DFT results

Compound & Method & Remark & Barrier height ΦBn [eV] & Barrier height ΦBp [eV] \\
\hline
Im-3m Nb(110) on Cm B4C(010) & r2SCAN+rVV10 with HSE06 band edges & this method failed a lab check: a barrier's change between two metals on one substrate & 2.21 & 1.57 \\